Computed values

According to r2SCAN+rVV10, initially bare Nb(110), after adsorbing 19.6 S per nm² (0.92 nm² cell) (remark: a rebuilt layer, which a real surface needn't reach) has a number of broken back bonds in the cell of 27.
At the rev-vdW-DF2 level, interstitial C in the Ru(10-11) subsurface (energetically most favourable site up to 2.15 Å into the slab, at 1.5 C atoms per square nanometre) shows a largest displacement of a host atom of 0.98 Å and a strain energy of the host lattice of 1.56 eV.
According to r2SCAN+rVV10//rev-vdW-DF2, CH3CC(ads) → CH2CC(ads) + H(ads) on Si-terminated Mo5Si3(110) (remark: not checked against measurements) has a reaction energy (each species adsorbed separately) of 0.33 eV.
According to r2SCAN ΔSCF, Ti on Ga's site next to a vacancy of Ga in beta-Ga2O3 (C2/m) (charge -2, on the Ga site with 4 O at 1.84 to 1.87 Å, atom: O with 2 Ga at 1.83 to 1.93 Å and 1 Ti at 1.99 Å, 1.8 Å from the defect) (remark: such values missed their lab check) has a core-level O 1s binding-energy shift (relative to the same site in the perfect crystal) of -1.24 eV, a core-level O 1s binding-energy shift (relative to the mean over O's sites in the perfect crystal) of -1.12 eV, an initial-state part of the O 1s shift (relative to the same site in the perfect crystal) of -1.01 eV and a final-state (screening) part of the O 1s shift (relative to the same site in the perfect crystal) of -0.23 eV.
According to r2SCAN+rVV10, Ge/Ce co-substituted Pca2₁ ZrO2 (Ge on 3.12% of cation sites, Ce on 3.12% of cation sites) (zero external stress, single Zr30GeCeO64 SQS cell, concerted ferroelectric switching via tetragonal geometry) has a volume per cation site (at the transition state) of 34.22 Å³ and a calculated band gap (at the transition state) of 2.53 eV.
According to LAK on r2SCAN geometries, an In atom (bonded to 6 O; 3.77 Å from the defect) at an O vacancy with one H 2.3 Å away (charge -1; as H on metal; the missing O was bonded to 3 In; the metals nearest to the vacant site are In at 1.3 Å, In at 2.0 Å, In at 2.5 Å, In at 3.7 Å and In at 3.8 Å) in amorphous indium-gallium oxide (3:1 In:Ga) (remark: such values missed their lab check, which had only other elements; a learned potential made the glass; the structure isn't a minimum in HSE06; it may ionize in a larger cell; metals trap two of the electrons, and in HSE06 such forms are almost never as stable as charge +1) has a quadrupole coupling C_Q of ¹¹⁵In of -252 MHz.
According to r2SCAN + harmonic transition-state theory, phosphorus interstitial migration in purple plague (Fm-3m) (P on the Au sublattice in equilibrium, displaced Au ejected, ambient 1 bar PH3 plus 1 bar H2, dilute-limit, compound formation neglected) (remark: not checked against measurements; the lowest interstitial has a host atom off its site, which may take a high barrier to reach; in the undisturbed crystal it would dissolve less, bind to vacancies more strongly and perhaps move faster; reaching this path from the most stable site may cost more) has a log10 of the permeability in atoms/(m s) (100 °C) of -13.7, a log10 of the permeability in atoms/(m s) (400 °C) of 3.1 and a log10 of the permeability in atoms/(m s) (800 °C) of 11.0.
At the DFT (r2SCAN) level, an O atom (bonded to 3 Ga and 1 Zn; 2.96 Å from the defect) at an O vacancy with one H 2.6 Å away (charge -1; as H on metal; the missing O was bonded to 1 Ga and 3 Zn; the metals nearest to the vacant site are Ga at 1.5 Å, Zn at 1.7 Å, Zn at 1.8 Å, Zn at 3.0 Å and Ga at 3.3 Å) in amorphous In-Ga-Zn oxide (In:Ga:Zn = 1:3:2) (remark: such values missed their lab check; a learned potential made the glass; metals trap two of the electrons, and in HSE06 such forms are almost never as stable as charge +1) shows a quadrupole coupling C_Q of ¹⁷O of 3.00 MHz and a field-gradient asymmetry η of 0.59.
According to ωB97M-V/SMD//B3LYP-D4, the second transition state in the aqueous oxidation of the Si-Si bond of Si(OH)3-SiH(SiH3)2 (a cluster model of silicon) by peracetic acid (3 further explicit waters, etchant at 1 mol/L, multistep oxidation; at this point: H transfer) has a Si-Si Wiberg bond order (bond to the leaving group) of 0.83, an intrinsic atomic orbital charge on the central Si of 1.53 e and an intrinsic atomic orbital charge on the leaving Si of -0.07 e.
According to DFT (PBEsol), Cu diffusion along the Σ7 (321)[-111] symmetric tilt grain boundary in fcc Rh (remark: the same calculation in r2SCAN missed its lab check; may depend on the cell's width) has a migration barrier of the Cu interstitial or interstitialcy (along [1-45]) of 2.19 eV.
At the r2SCAN+rVV10 level, an isolated slab with 6 metal-atom layers built from bulk P21/c HfO2 in the (001) orientation (1 Si (on Hf) per 53 Å² 2×1 cell, clean faces, dopants at the film centre) (remark: not checked against measurements) shows a mean change on doping in the bond vectors of cation layer 1 (counted from the surface, mean of both faces) of 0.05 Å, a mean change on doping in the bond vectors of cation layer 2 (counted from the surface, mean of both faces) of 0.11 Å and a mean change on doping in the bond vectors of cation layer 3 (counted from the surface, mean of both faces) of 0.18 Å.
According to LAK on r2SCAN geometries, an O atom (bonded to 3 Ga and 1 Zn at 1.83 to 2.13 Å) in amorphous Ga-Zn oxide (Ga:Zn = 5:1) (defect-free, quenched sample 6) (remark: such values missed their lab check; a learned potential made the glass) has a quadrupole coupling C_Q of ¹⁷O of -2.09 MHz.
At the harmonic transition-state theory on r2SCAN+rVV10//rev-vdW-DF2 level, the conversion of MoF5* and H* to MoF4* and HF* on the mixed Mo–N termination of β-Mo2N(001) (remark: the same calculation in rev-vdW-DF2 missed its lab check on barriers; may include the slab's own magnetism; a lower minimum than the products' lies just after the saddle; the path's real top is probably higher; only an estimate, as no saddle converged) shows a log10 of the backward rate constant in s⁻¹ (300 °C, per site at unit coverages) of 7.2.
At the PBEsol on r2SCAN geometries level, an Pt atom dissolved interstitially in amorphous Al2O3 (charge q = -1, EF − E_VBM = Eg/2, mean of the per-cell minimum-energy sites) (remark: not checked against measurements; a learned potential made the glass) shows a solution energy (against bulk Pt) of 4.17 eV and a solution energy (against a free Pt atom) of -2.24 eV.
At the optB88-vdW//rev-vdW-DF2 level, the reaction TiCp2* → Ti(Cp)* + (Cp)* on Si-terminated C49-TiSi2(021) (axes a < c < b) (remark: this method puts whole depositions too far uphill; the surface itself rearranges) shows a reaction energy (each species adsorbed separately) of -0.55 eV.
At the DD-r2SCAN level, a complex of a magnesium atom occupying a silicon lattice site and a carbon-on-silicon antisite in 4H-silicon carbide (Si h site and Si k site, spin polarization 2 μB at q=0, 1 μB at q=-1, metastable atomic arrangement at q=-1) (remark: the spin is unsure; such values missed their lab check) shows a vertical emission energy if radiative (electron capture at charge 0) of 2.19 eV, a vertical photoionization energy (electron release from charge -1) of 2.95 eV, a vertical emission energy if radiative (hole capture at charge -1) of 0.56 eV and a vertical photoionization energy (hole release from charge 0) of 1.32 eV.